{"compound": "ReO3-type tungsten(VI) oxide", "system": "neutral H interstitial defect, 32-atom host supercell", "method": "AM05", "theoretical widest DOS gap near the Fermi level E_F [eV]": 0.235, "theoretical energy gap between occupied and unoccupied states [eV]": 0.057, "expt.": "WO3 (P21/c): band gap = 2.7 eV (n-type)"}